Calculated properties

the (010) TaNbP₄ surface (Cm) (6.5 Å slab) was studied in PBE, where its WF equals 4.38 eV.